DFT results

rhombohedral Mn<sub>5</sub>Ge in R32 / WC (remark: not the ground state) / net moment 0.28 μB per atom
orthorhombic AgEu in Pnma / hybrid DFT (HSE06) / net moment 3.65 μB per atom